r2SCAN predicts that SnGe2 (No. 164) ((0001) biaxial strain, ε = -1%) has a volume of 26.4 Å³/atom.